Computed values

[r²SCAN] ordered Sc3GeTe1.5Se0.5 (#12): bulk modulus = 74 GPa
[r²SCAN] Ti3Fe2Cu (#123): bulk modulus = 126 GPa
[r²SCAN] Ag2Al2SnS6 (#12): bulk modulus = 36 GPa
[r²SCAN] Ti2FeIrSb2 (R3m): bulk modulus = 131 GPa